ωB97M-V/SMD//B3LYP-D4 run on hydrolytic cleavage of the titanium–oxygen bond of the TiO2 model compound Ti(OH)2F-OTi(OH)3 by H3O⁺ in aqueous acid, 3 additional explicit water molecules, 1 M etchant, hydrolysis (remark: this method missed its lab check; includes the metal's uptake of water; the metal may hold too few waters; forms with a further bridge, which can be much lower, were left out) finished: electronic energy of the entrance-channel complex relative to the separated-reactant asymptote = -114.9 kJ/mol, electronic energy change from isolated reactants to the transition state for titanium–oxygen bond cleavage = -69.7 kJ/mol, electronic energy of the product complex relative to the isolated reactants = -72.9 kJ/mol
PBEsol + non-self-consistent spin-orbit coupling on rescaled r2SCAN geometries run on Ru2Al3 in I4/mmm, free-standing 1.86 nm thick (101) film, 31 atomic layers, both faces Al-terminated and cut 0.58 Å above the next Al layer, 300 K, current along [1-1-1] (remark: not checked against measurements) finished: width-normalized ballistic conductance = 6.12 G₀/nm, ballistic Landauer conductance per cross-sectional area G/A = 0.254 ×10¹⁵ S/m², ballistic conductance per unit area relative to bulk = 0.801, σ/σ_bulk (same constant τ) = 0.525